Relaxed structures from a DFT study of Co on Ge's site at the perfect screw dislocation in Ge (Fd-3m)

They can include metastable forms and reference structures, such as a clean host or a free molecule. Learned potentials proposed many of the starting structures, and made any amorphous part.

The defect in the dipole's cell (CoGe575, charge -2, net moment 3 μB), relaxed in r2SCAN:
576
Lattice="21.2816 -19.7002 2.0054 20.7081 19.7002 -2.014 0 0 16.0607" pbc="T T T"
Ge 30.175 10.255 -1.013
Ge 27.839 9.491 -0.784
Ge 13.868 6.903 -0.655
Ge 13.871 9.361 -0.72
Ge 25.539 6.195 -0.552
Ge 16.189 10.207 -0.579
Ge 23.179 10.287 -0.564
Ge 25.488 13.592 -0.61
Ge 18.56 6.138 -0.482
Ge 20.875 6.982 -0.47
Ge 20.861 9.443 -0.518
Ge 16.184 12.668 -0.547
Ge 23.167 12.748 -0.515
Ge 18.499 13.509 -0.471
Ge 25.606 3.739 -0.369
Ge 23.279 2.897 -0.285
Ge 18.597 3.68 -0.33
Ge 18.471 15.968 -0.336
Ge 20.777 16.823 -0.314
Ge 23.309 0.439 -0.051
Ge 20.711 19.279 -0.06
Ge 27.904 -0.358 0.033
Ge 16.453 0.379 -0.025
Ge 40.803 0.404 -0.002
Ge 14.194 -0.476 0.057
Ge 5.835 0.474 0.084
Ge 25.766 -3.653 0.421
Ge 14.12 -2.939 0.375
Ge 30.118 0.58 0.389
Ge 5.71 2.922 0.369
Ge 36.084 3.627 0.365
Ge 33.782 2.76 0.494
Ge 28.082 -2.795 0.575
Ge 8.044 3.67 0.623
Ge 11.827 -6.294 0.741
Ge 11.839 -3.874 0.661
Ge 8.045 6.149 0.731
Ge 30.458 -6.968 0.877
Ge 31.358 6.984 0.87
Ge 31.364 9.438 0.941
Ge 10.358 9.42 1.012
Ge 9.473 -6.986 1.073
Ge 10.361 6.952 1.089
Ge 32.772 -6.163 1.231
Ge 29.002 6.303 1.195
Ge 12.695 10.194 1.24
Ge 32.766 -3.684 1.334
Ge 26.681 10.288 1.284
Ge 26.675 12.756 1.344
Ge 7.065 -2.773 1.434
Ge 12.755 2.796 1.407
Ge 29.138 3.904 1.358
Ge 15.054 6.105 1.403
Ge 17.364 9.401 1.445
Ge 24.354 9.47 1.425
Ge 15.009 13.486 1.448
Ge 22.052 6.168 1.544
Ge 17.374 6.941 1.498
Ge 24.368 7.011 1.465
Ge 19.681 10.244 1.488
Ge 19.668 12.703 1.53
Ge 21.982 13.547 1.518
Ge 4.749 -3.64 1.562
Ge 35.099 -2.934 1.586
Ge 15.075 3.643 1.559
Ge 10.758 -0.569 1.674
Ge 19.776 2.858 1.712
Ge 26.814 2.931 1.657
Ge 22.085 3.708 1.693
Ge 21.947 16.005 1.662
Ge 34.96 -0.487 1.874
Ge 17.549 -0.451 2.043
Ge 24.412 -0.386 2.018
Ge 2.286 0.439 1.984
Ge 12.974 0.369 1.972
Ge 19.852 0.404 1.992
Ge 37.281 0.375 1.979
Ge 26.679 0.466 1.955
Ge 6.972 -0.34 2.115
Ge 20.028 -16.84 2.265
Ge 22.335 -15.986 2.289
Ge 22.25 -3.693 2.31
Ge 17.601 -2.909 2.28
Ge 37.232 2.825 2.341
Ge 22.315 -13.527 2.427
Ge 19.958 -6.999 2.438
Ge 15.293 -3.754 2.384
Ge 24.557 -2.837 2.361
Ge 4.536 3.74 2.382
Ge 17.652 -12.765 2.464
Ge 24.63 -12.685 2.508
Ge 17.647 -10.304 2.522
Ge 24.63 -10.225 2.543
Ge 19.964 -9.459 2.479
Ge 15.304 -6.21 2.521
Ge 22.272 -6.152 2.453
Ge 32.426 3.578 2.522
Ge 15.333 -13.608 2.553
Ge 26.954 -6.922 2.626
Ge 10.627 -2.895 2.609
Ge 12.987 -9.491 2.726
Ge 26.947 -9.38 2.686
Ge 12.991 -7.042 2.735
Ge 29.303 -3.649 2.713
Ge 29.29 -6.121 2.822
Ge 9.2 3.007 2.758
Ge 32.538 6.055 2.777
Ge 9.102 0.597 3.045
Ge 30.175 10.262 3.009
Ge 30.101 0.78 3.107
Ge 33.977 -7.052 3.237
Ge 8.299 -6.131 3.155
Co 30.227 3.062 3.207
Ge 11.549 6.112 3.169
Ge 8.317 -3.657 3.279
Ge 11.552 3.642 3.318
Ge 27.862 7.012 3.291
Ge 13.865 9.397 3.301
Ge 27.846 9.471 3.271
Ge 31.613 -2.889 3.366
Ge 13.874 6.931 3.367
Ge 16.19 10.214 3.436
Ge 23.175 10.276 3.448
Ge 25.484 13.578 3.393
Ge 18.552 6.13 3.531
Ge 25.537 6.196 3.467
Ge 20.869 6.974 3.539
Ge 20.857 9.434 3.493
Ge 16.179 12.673 3.467
Ge 23.165 12.737 3.496
Ge 18.494 13.517 3.546
Ge 36.273 -3.755 3.59
Ge 3.544 -2.837 3.631
Ge 16.27 2.818 3.627
Ge 25.568 3.738 3.624
Ge 38.581 -2.91 3.693
Ge 23.258 2.895 3.721
Ge 18.584 3.669 3.678
Ge 18.466 15.978 3.682
Ge 20.772 16.827 3.705
Ge 38.523 -0.451 3.927
Ge 28.008 -0.344 3.913
Ge 3.377 -0.392 3.981
Ge 21.015 -0.419 4.031
Ge 16.314 0.371 3.995
Ge 23.299 0.44 4.005
Ge 33.931 0.366 4.009
Ge 40.826 0.402 3.984
Ge 20.688 19.281 3.981
Ge 13.994 -0.492 4.107
Ge 5.635 0.461 4.066
Ge 23.513 -16.808 4.268
Ge 18.844 -16.032 4.31
Ge 18.77 -3.731 4.305
Ge 21.076 -2.876 4.284
Ge 31.719 -0.575 4.332
Ge 21.14 -12.725 4.445
Ge 18.789 -6.189 4.439
Ge 25.749 -3.648 4.434
Ge 14.117 -2.94 4.389
Ge 5.705 2.923 4.384
Ge 35.997 3.637 4.396
Ge 18.823 -13.571 4.452
Ge 25.803 -13.503 4.518
Ge 21.135 -10.264 4.49
Ge 16.473 -9.492 4.545
Ge 23.454 -9.421 4.536
Ge 16.475 -7.032 4.516
Ge 23.451 -6.959 4.486
Ge 33.64 2.803 4.496
Ge 14.148 -12.796 4.605
Ge 25.769 -6.114 4.587
Ge 11.783 -3.689 4.639
Ge 28.061 -2.779 4.575
Ge 28.126 -12.687 4.694
Ge 14.159 -10.339 4.682
Ge 28.127 -10.23 4.709
Ge 11.781 -6.168 4.743
Ge 7.984 3.858 4.677
Ge 8 6.278 4.761
Ge 31.332 6.915 4.847
Ge 30.463 -6.987 4.896
Ge 31.349 9.386 4.945
Ge 30.456 -9.447 4.968
Ge 10.363 9.427 5.029
Ge 9.466 -6.972 5.102
Ge 10.356 6.967 5.099
Ge 32.819 -6.299 5.234
Ge 29.055 3.552 5.204
Ge 29.03 6.063 5.235
Ge 32.824 -3.878 5.309
Ge 12.694 10.207 5.286
Ge 26.661 10.314 5.295
Ge 7.074 -2.816 5.415
Ge 15.054 6.09 5.416
Ge 24.346 9.469 5.442
Ge 26.657 12.769 5.364
Ge 12.767 2.759 5.456
Ge 17.374 6.936 5.514
Ge 24.356 7.008 5.477
Ge 17.365 9.399 5.459
Ge 19.684 10.242 5.501
Ge 19.673 12.703 5.54
Ge 15.013 13.486 5.471
Ge 21.99 13.551 5.53
Ge 4.756 -3.661 5.563
Ge 35.101 -2.934 5.599
Ge 15.084 3.622 5.58
Ge 22.04 6.171 5.559
Ge 9.072 0.551 5.689
Ge 19.763 2.859 5.723
Ge 26.725 2.933 5.654
Ge 22.071 3.712 5.7
Ge 21.959 16.011 5.672
Ge 35.171 -0.468 5.916
Ge 26.823 0.474 5.91
Ge 17.54 -0.457 6.008
Ge 6.856 -0.388 5.98
Ge 24.512 -0.392 6.022
Ge 19.824 0.402 5.98
Ge 37.43 0.377 5.998
Ge 12.861 0.327 6.137
Ge 2.282 0.436 6.05
Ge 20.034 -16.845 6.274
Ge 22.342 -15.995 6.3
Ge 22.248 -3.692 6.329
Ge 17.589 -2.913 6.286
Ge 37.237 2.821 6.328
Ge 22.32 -13.536 6.44
Ge 15.285 -3.765 6.402
Ge 24.558 -2.84 6.382
Ge 4.535 3.74 6.395
Ge 17.642 -12.763 6.484
Ge 24.636 -12.693 6.523
Ge 17.642 -10.302 6.538
Ge 19.96 -9.458 6.498
Ge 19.957 -6.998 6.458
Ge 15.297 -6.223 6.527
Ge 22.273 -6.152 6.469
Ge 15.32 -13.603 6.577
Ge 24.629 -10.235 6.558
Ge 26.949 -6.954 6.633
Ge 9.2 2.877 6.621
Ge 12.968 -9.508 6.707
Ge 26.955 -9.419 6.694
Ge 12.975 -7.046 6.698
Ge 29.272 -3.674 6.694
Ge 32.456 3.619 6.677
Ge 29.274 -6.14 6.832
Ge 10.629 -3.02 6.772
Ge 32.504 6.095 6.802
Ge 31.715 -0.626 6.956
Ge 30.169 10.239 7.01
Ge 10.729 -0.611 7.062
Ge 8.278 -6.127 7.179
Ge 31.623 -3.035 7.241
Ge 11.53 6.106 7.176
Ge 27.839 7.017 7.226
Ge 33.976 -7.037 7.304
Ge 8.278 -3.658 7.328
Ge 30.132 2.87 7.338
Ge 11.509 3.634 7.303
Ge 13.874 9.359 7.311
Ge 27.835 9.469 7.251
Ge 13.869 6.901 7.377
Ge 25.487 13.592 7.42
Ge 18.558 6.138 7.549
Ge 25.526 6.192 7.477
Ge 20.86 9.442 7.512
Ge 16.19 10.206 7.451
Ge 23.177 10.286 7.465
Ge 16.187 12.667 7.481
Ge 23.166 12.748 7.516
Ge 36.273 -3.756 7.6
Ge 3.565 -2.84 7.636
Ge 25.528 3.735 7.636
Ge 20.873 6.982 7.559
Ge 18.501 13.509 7.558
Ge 38.577 -2.908 7.718
Ge 16.289 2.826 7.655
Ge 23.227 2.891 7.735
Ge 18.594 3.68 7.7
Ge 18.474 15.968 7.692
Ge 20.78 16.824 7.714
Ge 33.842 0.319 7.876
Ge 38.524 -0.453 7.995
Ge 3.518 -0.391 8.002
Ge 20.983 -0.422 8.022
Ge 27.848 -0.392 8.038
Ge 16.452 0.378 8.005
Ge 23.282 0.433 7.973
Ge 40.806 0.405 8.026
Ge 20.715 19.28 7.968
Ge 14.193 -0.478 8.089
Ge 5.835 0.474 8.114
Ge 23.508 -16.806 8.294
Ge 18.843 -16.024 8.309
Ge 18.757 -3.728 8.317
Ge 21.063 -2.877 8.296
Ge 30.062 0.56 8.314
Ge 25.752 -3.665 8.448
Ge 14.118 -2.941 8.405
Ge 5.712 2.921 8.398
Ge 36.052 3.619 8.409
Ge 18.829 -13.567 8.462
Ge 25.806 -13.502 8.542
Ge 21.144 -12.723 8.454
Ge 21.137 -10.264 8.502
Ge 23.455 -9.422 8.548
Ge 16.462 -7.036 8.532
Ge 23.45 -6.963 8.502
Ge 18.777 -6.189 8.454
Ge 33.732 2.759 8.518
Ge 14.129 -12.786 8.628
Ge 16.464 -9.496 8.562
Ge 25.77 -6.126 8.598
Ge 28.07 -2.817 8.6
Ge 14.137 -10.317 8.695
Ge 11.838 -3.879 8.692
Ge 8.045 3.669 8.652
Ge 28.121 -12.667 8.761
Ge 28.125 -10.213 8.756
Ge 11.823 -6.3 8.77
Ge 8.046 6.149 8.761
Ge 30.463 -6.976 8.908
Ge 31.343 6.959 8.887
Ge 30.462 -9.441 8.986
Ge 10.361 9.417 9.044
Ge 31.352 9.421 8.969
Ge 9.47 -6.998 9.103
Ge 10.362 6.951 9.12
Ge 28.987 6.271 9.231
Ge 32.78 -6.176 9.264
Ge 28.985 3.85 9.317
Ge 12.698 10.19 9.272
Ge 26.678 10.29 9.309
Ge 32.776 -3.7 9.366
Ge 12.76 2.793 9.436
Ge 15.055 6.104 9.434
Ge 26.673 12.758 9.374
Ge 7.064 -2.773 9.463
Ge 17.375 6.942 9.53
Ge 24.36 7.012 9.492
Ge 17.365 9.401 9.476
Ge 24.351 9.472 9.456
Ge 19.681 10.244 9.52
Ge 15.013 13.483 9.478
Ge 21.982 13.548 9.549
Ge 4.749 -3.64 9.592
Ge 35.106 -2.939 9.617
Ge 26.708 2.921 9.642
Ge 15.077 3.642 9.594
Ge 22.046 6.168 9.577
Ge 19.668 12.703 9.561
Ge 10.759 -0.569 9.706
Ge 19.766 2.858 9.748
Ge 22.07 3.708 9.728
Ge 21.947 16.006 9.692
Ge 34.983 -0.49 9.902
Ge 24.382 -0.396 10.04
Ge 2.288 0.441 10.012
Ge 12.976 0.368 10.006
Ge 19.846 0.403 10.026
Ge 37.3 0.373 10.009
Ge 26.641 0.455 9.96
Ge 17.546 -0.454 10.075
Ge 6.971 -0.34 10.145
Ge 20.022 -16.839 10.287
Ge 22.331 -15.984 10.314
Ge 22.239 -3.699 10.34
Ge 17.596 -2.912 10.312
Ge 15.289 -3.759 10.415
Ge 24.545 -2.844 10.387
Ge 37.246 2.823 10.365
Ge 4.538 3.742 10.409
Ge 22.315 -13.526 10.456
Ge 17.645 -12.769 10.496
Ge 24.63 -12.685 10.537
Ge 19.96 -9.463 10.51
Ge 19.953 -7.002 10.469
Ge 22.268 -6.157 10.482
Ge 15.323 -13.612 10.581
Ge 17.642 -10.308 10.551
Ge 24.631 -10.224 10.573
Ge 15.298 -6.216 10.552
Ge 10.626 -2.896 10.638
Ge 26.948 -9.38 10.716
Ge 26.956 -6.922 10.655
Ge 29.309 -3.651 10.734
Ge 32.541 3.633 10.667
Ge 12.978 -9.503 10.755
Ge 12.985 -7.051 10.765
Ge 29.294 -6.124 10.85
Ge 9.202 3.007 10.786
Ge 32.538 6.103 10.816
Ge 30.1 0.592 10.95
Ge 30.175 10.263 11.037
Ge 9.103 0.597 11.075
Ge 8.298 -6.132 11.182
Ge 30.193 3.002 11.237
Ge 11.551 6.111 11.199
Ge 33.982 -7.057 11.271
Ge 8.315 -3.657 11.309
Ge 11.555 3.641 11.346
Ge 27.849 7.019 11.308
Ge 13.866 9.396 11.334
Ge 27.843 9.48 11.297
Ge 31.623 -2.891 11.388
Ge 13.874 6.93 11.399
Ge 25.482 13.584 11.42
Ge 25.528 6.2 11.497
Ge 20.857 9.435 11.525
Ge 16.191 10.214 11.468
Ge 23.174 10.278 11.48
Ge 16.18 12.673 11.499
Ge 23.165 12.739 11.528
Ge 36.281 -3.759 11.62
Ge 25.552 3.742 11.648
Ge 18.552 6.13 11.564
Ge 20.868 6.975 11.573
Ge 18.495 13.517 11.577
Ge 38.587 -2.912 11.722
Ge 3.542 -2.834 11.66
Ge 16.273 2.817 11.662
Ge 18.587 3.67 11.718
Ge 18.466 15.978 11.715
Ge 20.772 16.828 11.737
Ge 23.248 2.894 11.757
Ge 27.977 -0.333 11.915
Ge 38.535 -0.454 11.959
Ge 3.377 -0.389 12.01
Ge 16.315 0.37 12.029
Ge 23.299 0.439 12.04
Ge 33.962 0.368 12.034
Ge 40.834 0.402 12.013
Ge 20.689 19.282 12.015
Ge 13.996 -0.495 12.138
Ge 21.015 -0.419 12.065
Ge 5.635 0.463 12.096
Ge 23.514 -16.806 12.293
Ge 18.852 -16.029 12.334
Ge 18.768 -3.731 12.336
Ge 21.074 -2.876 12.316
Ge 31.745 -0.569 12.33
Ge 14.117 -2.942 12.421
Ge 5.706 2.925 12.414
Ge 36.063 3.642 12.439
Ge 18.827 -13.568 12.481
Ge 25.805 -13.501 12.547
Ge 21.144 -12.721 12.474
Ge 21.138 -10.259 12.52
Ge 16.474 -7.032 12.546
Ge 23.454 -6.953 12.516
Ge 18.789 -6.19 12.47
Ge 25.749 -3.637 12.461
Ge 14.158 -12.792 12.641
Ge 16.474 -9.492 12.576
Ge 23.458 -9.416 12.565
Ge 25.774 -6.105 12.616
Ge 28.066 -2.77 12.585
Ge 33.745 2.799 12.579
Ge 28.127 -12.686 12.723
Ge 14.159 -10.336 12.712
Ge 28.129 -10.228 12.74
Ge 11.783 -3.69 12.668
Ge 7.987 3.859 12.706
Ge 11.78 -6.169 12.773
Ge 8.001 6.279 12.791
Ge 30.465 -6.983 12.928
Ge 31.359 6.948 12.899
Ge 30.458 -9.444 12.998
Ge 31.355 9.414 12.981
Ge 9.465 -6.971 13.13
Ge 10.357 6.968 13.128
Ge 10.363 9.429 13.059
Ge 32.82 -6.292 13.262
Ge 32.827 -3.871 13.339
Ge 29.044 6.148 13.263
Ge 12.692 10.211 13.316
Ge 26.66 10.324 13.322
Ge 7.072 -2.813 13.445
Ge 29.069 3.669 13.383
Ge 15.054 6.089 13.447
Ge 26.656 12.778 13.39
Ge 12.769 2.757 13.483
Ge 17.373 6.936 13.546
Ge 24.359 7.01 13.513
Ge 17.365 9.399 13.49
Ge 24.349 9.472 13.473
Ge 19.684 10.243 13.533
Ge 15.012 13.486 13.502
Ge 4.753 -3.656 13.593
Ge 35.109 -2.94 13.627
Ge 15.084 3.622 13.611
Ge 22.044 6.171 13.592
Ge 19.673 12.704 13.572
Ge 21.989 13.552 13.561
Ge 9.072 0.551 13.718
Ge 26.735 2.927 13.658
Ge 22.088 3.713 13.748
Ge 21.958 16.013 13.704
Ge 19.776 2.859 13.762
Ge 35.18 -0.478 13.95
Ge 17.546 -0.455 14.041
Ge 6.855 -0.386 14.009
Ge 19.832 0.403 14.016
Ge 37.439 0.374 14.027
Ge 26.859 0.478 13.959
Ge 24.536 -0.382 14.052
Ge 2.283 0.437 14.082
Ge 12.861 0.325 14.166
Ge 20.046 -16.844 14.299
Ge 22.349 -15.993 14.326
Ge 17.592 -2.911 14.318
Ge 15.288 -3.763 14.434
Ge 22.256 -3.684 14.359
Ge 24.569 -2.83 14.415
Ge 37.283 2.82 14.366
Ge 4.536 3.741 14.426
Ge 22.324 -13.533 14.469
Ge 17.653 -12.756 14.515
Ge 19.966 -9.452 14.528
Ge 19.962 -6.992 14.488
Ge 22.278 -6.145 14.5
Ge 15.334 -13.596 14.613
Ge 24.639 -12.689 14.552
Ge 17.649 -10.296 14.569
Ge 24.632 -10.23 14.588
Ge 15.301 -6.22 14.559
Ge 12.977 -9.498 14.74
Ge 26.958 -9.414 14.724
Ge 12.979 -7.038 14.729
Ge 26.952 -6.947 14.663
Ge 29.275 -3.651 14.723
Ge 9.2 2.877 14.653
Ge 32.516 3.63 14.715
Ge 10.629 -3.019 14.801
Ge 32.521 6.109 14.849
Ge 29.275 -6.123 14.858
Ge 31.691 -0.585 14.978
Ge 10.729 -0.611 15.091
Ge 8.278 -6.123 15.209
Ge 11.529 6.107 15.206
Ge 33.972 -7.031 15.336
Ge 31.627 -3.001 15.26
Ge 11.512 3.634 15.328
Ge 27.842 7.045 15.265
Ge 8.277 -3.655 15.357
Ge 30.214 2.885 15.417
Ge 36.271 -3.757 15.635
Ge 3.564 -2.839 15.667
Ge 16.291 2.826 15.684
Ge 38.576 -2.909 15.75
Ge 33.843 0.326 15.892
Ge 38.519 -0.454 16.031
Ge 3.517 -0.39 16.034
Ge 21.002 -0.416 16.054
Ge 23.509 -16.804 16.325
Ge 18.874 -16.021 16.341
Ge 18.765 -3.723 16.347
Ge 21.073 -2.871 16.328
Ge 18.838 -13.564 16.493
Ge 21.151 -12.719 16.485
Ge 21.143 -10.26 16.533
Ge 23.456 -6.956 16.532
Ge 18.784 -6.183 16.484
Ge 25.807 -13.5 16.573
Ge 16.472 -9.489 16.593
Ge 23.459 -9.416 16.579
Ge 16.468 -7.03 16.564
Ge 25.775 -6.117 16.629
Ge 14.143 -12.776 16.661
Ge 14.145 -10.307 16.727
Ge 28.121 -12.665 16.791
Ge 28.124 -10.211 16.786
Ge 30.461 -9.435 17.015
